Computed values

Calculations on ZnSnP14 (space group Pnma) (-3% uniaxial strain along [010]) with r²SCAN yield a uniaxial stress, positive in tension of -5.920 GPa. With GGA-PBEsol, we obtain for tetragonal tungsten(VI) oxide (space group P4/ncc) (uniaxially strained by -1.5% along [001]) a uniaxial stress, positive in tension of -3.393 GPa.